Crystal, Case, Functional, Remark, Result
amorphous SiO2 with 4.1 OH per nm², "reaction [C7H17NO2Si]H* + Ru(EtCp)2 → [C7H17NO2Si]Ru(EtCp)* + EtCpH (Ru(EtCp)2 = bis(ethylcyclopentadienyl)ruthenium) at a full inhibitor layer of (3-aminopropyl)triethoxysilane (bound by APTES + H* → SiC7H18NO2* + C2H6O; 1.4 per nm²), less one molecule per cell,, 1.45 nm² cell", r2SCAN+rVV10, not checked against measurements; one patch of a glass that a learned potential made; other bonds change too; the separated products may be too high; the slab has a lower form, reaction energy from the separated reactants to the separated products 2.66 eV
non-crystalline Al₂SiO₅, "reaction Al-O + H2O → Al-OH + H-O of one molecule with one Al-O bond, at a typical 1.8 Å bond making Al–O–Al angles of 123° and 127°, target Al bonded to 4 O, leaving O to 3 Al", r2SCAN+rVV10, "barely checked against measurements; a learned potential made the glass; other bonds change too; probably about 0.2 eV too low, to judge by coupled cluster on molecules; the search is unsure in glasses with a metal; the attacked bond doesn't fully break", transition state energy ETS (referenced to the free gas and pristine glass) 1.64 eV; activation energy relative to the molecule's lowest-energy state next to the bond 0.98 eV
amorphous indium zinc oxide with an atomic In:Zn ratio of 1:3, "O atom (bonded to 4 Zn; 2.98 Å from the defect) at interstitial H (charge +1; as a hydroxyl; nearest metals Zn at 2.3 Å, In at 2.5 Å, Zn at 2.7 Å, Zn at 2.7 Å and Zn at 2.8 Å)", r2SCAN, "not checked against measurements; a learned potential made the glass; includes a lasting rearrangement of the glass; without the cell's charged background, about 0.2 eV higher per unit of positive charge; with the core hole its sign may differ", O 1s BE shift (initial state only) vs. mean O BE of the defect-free film -0.37 eV; change in the atom's initial-state O 1s binding energy on introducing the defect -0.26 eV
clean Si(001)-2×1, "reaction PH3(g) → PH2* + H* (dissociative adsorption) at the two atoms of one dimer (bare Ge and bare Ge), 2.36 nm² cell", RPBE//r2SCAN+rVV10, r2SCAN+rVV10 missed its lab check on barriers; the adsorbed state is at another site, activation barrier from the adsorbed state 1.10 eV
an O vacancy near the interface of amorphous Al2O3 on β-Ga2O3(-201), "5.0 Å into the amorphous Al2O3 from interface 1, total charge +1, reaction: H in the O vacancy → the vacancy + H on a nearby anion", HISS + transition-state theory with a kT/h prefactor, one path at one site in one model; the reactants have a lower arrangement; not checked against measurements, log10(kf/s⁻¹) with zero-point energy correction at 125 °C -23.1; log10(kf/s⁻¹) with zero-point energy correction at 400 °C -8.2
self-trapped holes (a peroxide at charge +2) in amorphous In-Ga-Zn oxide (In:Ga:Zn = 3:1:2), "on atoms within a few Å of an O site at the top of the valence band, originally bonded to Zn at 1.93 Å, Zn at 1.95 Å, Zn at 2.12 Å, In at 2.22 Å", HSE06 (relaxed in HSE06), "a learned potential made the glass; not checked against measurements, and a related check on crystals missed; one site in one model", effective correlation energy U_eff -0.01 eV
interstitial Co in amorphous Si₂N₂O, "total charge 0, sample mean over the set of cells", HSE06 on r2SCAN geometries, not checked against measurements; a learned potential made the glass; charge or spin leaves the guest in some cells; an electronic state is unsure; the guest binds to a flaw of the glass in some cells, migration barrier over 10 Å from the lowest-energy site 2.35 eV
the aqueous cleavage of the Si-Si bond of Si(SiH3)2(OH)-SiH3 (a cluster model of silicon) by HF, "no further explicit waters, etchant at 1 mol/L, direct path with no adduct", LC-ωPBE-D3(BJ)/SMD//B3LYP-D4, this method missed its lab check, "Δ‡G at 25 °C (greatest increase from the reactants or any preceding local minimum) 165.7 kJ mol⁻¹; log₁₀(k_TST/s⁻¹) per bond (25 °C, [etchant] = 1 M) -16.2"
amorphous gallium zinc oxide with an atomic Ga:Zn ratio of 1:1, "O atom (neighbours Ga at 1.84 Å (which has 4 O), Zn at 1.86 Å (3 O), Zn at 1.87 Å (4 O); 2.8 Å from the defect) at interstitial H (charge 0; as H on metal; nearest metals Zn at 1.8 Å, Zn at 1.9 Å, Zn at 3.0 Å, Ga at 3.2 Å and Zn at 3.3 Å)", LAK on r2SCAN geometries, a learned potential made the glass; the structure isn't a minimum in HSE06; this form is never the stable one in HSE06, l = 0 component of the spin population in the atom's PAW augmentation sphere 0.002 electrons; p spin population ρp inside the atom's PAW sphere 0.089 electrons
(111)-oriented SrTiO₃/CaHfO₃ perovskite superlattice, "3 and 1 cation planes in turn, stress-free, space group R3, pseudocubic axes a ≤ b ≤ c, single domain at 0 K and fixed strain", r2SCAN+rVV10 with PBEsol's Born charges and ε∞, "this method missed its lab check; the cell is polar, so this may be a frozen ferroelectric's response; omits the quantum motion that keeps real SrTiO3 non-polar", lowest principal static dielectric constant 69.2; intermediate principal static relative permittivity 76.9; maximum static dielectric eigenvalue ε_max 77.4
amorphous oxide with a metal composition of In:Ga:Zn = 1:1:4, "O atom (bonded to 1 In, 1 Ga and 1 Zn; 2.91 Å from the defect) at an O vacancy holding two H (charge +2; as one H on metal and a hydroxyl; the missing O was bonded to 1 In and 3 Zn; nearest metals Zn at 1.9 Å, Zn at 2.0 Å, Zn at 2.4 Å, In at 2.6 Å and Ga at 3.1 Å)", LAK on r2SCAN geometries, such values missed their lab check; a learned potential made the glass, ¹⁷O quadrupole coupling constant (C_Q) 5.00 MHz
the gas-phase dissociation TiMe2 → TiMe + CH3, -, PBE0-D3(BJ)//ωB97X-D3(BJ), not checked against measurements, BDE at 0 K 2.60 eV
gas-phase dissociation LaCl3(OMe2) → LaCl3 + Me2O, -, B2GP-PLYP-D3(BJ)//ωB97X-D3(BJ), not checked against measurements, BDE at 0 K 1.31 eV
GaN(0001) with a 3:4 ratio of adsorbed F to top-layer Ga, -, r2SCAN ΔSCF on r2SCAN+rVV10 geometries, "its lab check passed, but had no case like this; the slab has an unscreened polarization field; its calibration, in a metal, may not carry over", BE(Ga 2p3/2) relative to E_vac for interior atoms ~6 Å beneath the surface (single-line experimental calibration) 1124.13 eV
electron-impact production of H⁺ from gaseous ZnH with neutral Zn and 2 free electrons in the final state, -, PBE0-D3(BJ)//ωB97X-D3(BJ), not checked against measurements, thermochemical reaction threshold ΔE(0 K) 14.55 eV
[Ru(H₂O)₆]³⁺(aq) + C₆H₄O₂²⁻(aq) ⇌ [Ru(C₆H₄O₂)(H₂O)₄]⁺(aq) + 2 H₂O, "ligand, in any protonation state: catecholate", ωB97M-V/SMD//B3LYP-D4 with 12 explicit outer waters, this method missed its lab check; the method's mean absolute error on like measurements is 1.8 log units, log10 K_assoc at T = 25 °C 22.8; ΔrG° at 25 °C -130.4 kJ mol⁻¹